Simulation summary

potassium chromium disulfide (R-3m, No. 166), calculated at 300 K by r²SCAN => lattice thermal conductivity 9.6 W/(m·K), lattice thermal conductivity without isotope scattering 9.8 W/(m·K), lattice thermal conductivity of a polycrystal with 100 nm grains 7.2 W/(m·K), phonon thermal diffusivity 5.2 mm²/s, isochoric heat capacity per unit volume 1.84 MJ/(m³ K), anharmonic phonon linewidth as a percentage of phonon frequency (weighted by heat capacity) 1.1
B2 Ba1 O6 Si1 (R-3, No. 148), calculated at 300 K by r²SCAN => lattice contribution to the thermal conductivity parallel to a 10 W/(m·K), b-axis lattice thermal conductivity 10 W/(m·K), phonon thermal conductivity parallel to c 3.0 W/(m·K)
Sm3MnAlS7 (P63), at 600 K by r²SCAN => lattice contribution to the thermal conductivity parallel to a 0.93 W/(m·K), b-axis lattice thermal conductivity 0.93 W/(m·K), phonon thermal conductivity parallel to c 1.3 W/(m·K)
Cu1 S7 Si1 Sm3 (P6_3, No. 173), calculated at 600 K by r²SCAN => lattice thermal conductivity 1.3 W/(m·K), lattice thermal conductivity without isotope scattering 1.3 W/(m·K), lattice thermal conductivity of a polycrystal with 100 nm grains 1.0 W/(m·K), phonon thermal diffusivity 0.68 mm²/s, isochoric heat capacity per unit volume 1.92 MJ/(m³ K), anharmonic phonon linewidth as a percentage of phonon frequency (weighted by heat capacity) 3.9